{"formula": "Hf2ZnB2", "sg": "Cmmm", "xc": "DFT-r2SCAN", "mean net atomic charge of Hf from Bader analysis [e]": 1.54, "mean net atomic charge of Zn from Bader analysis [e]": -0.78, "mean net atomic charge of B from Bader analysis [e]": -1.15}
{"formula": "NpMgBa2O6", "sg": "#225", "xc": "r2SCAN+U", "mean net atomic charge of Ba from Bader analysis [e]": 1.59, "mean net atomic charge of Mg from Bader analysis [e]": 1.76, "mean net atomic charge of Np from Bader analysis [e]": 2.74, "mean net atomic charge of O from Bader analysis [e]": -1.28}